DFT results

| Crystal | Symmetry | Case | Theory | Result |
|---|---|---|---|---|
| TeP$_2$O$_6$F$_2$ | P-3, #147 | - | SevenNet-l3i5+D3(BJ) (machine-learned potential) | shear modulus (Hill average) 16.57 GPa; Young's modulus (Hill average) 39.95 GPa; elastic constant C11 54.10 GPa; elastic constant C12 6.04 GPa; elastic constant C13 13.39 GPa; elastic constant C33 32.46 GPa |
| Sc$_6$MnAs$_2$ | P-62m, #189 | - | DFT-r2SCAN | volume 19.8 Å³/atom |
| NiCu$_4$ | I4/mmm, #139 | - | DFT-PBEsol | density of states within about 0.4 eV of the Fermi level 0.636 states/eV per atom |
| HfFeGe (001) surface | I4/mmm, #139 | 19.7 Å thick | r2SCAN+rVV10 | density of states within about 0.2 eV of the Fermi level 0.554 states/eV per atom; spin polarisation near the Fermi level -23.43 %; largest spin moment on one atom 2.729 μB |